According to r2SCAN+D3(BJ), a Si substitutional on C (site 4 of 7) in monoclinic Hf4Zr3C7 (Cm) (1 in 21) has a DOS within ~0.4 eV of EF of 0.151 states/eV per atom.
According to vdW-DF2, a Cd substitutional on Pd in tetragonal CaPd2Au4 (I4/mmm) (1 in 8) has a DOS within ~0.4 eV of EF of 0.291 states/eV per atom.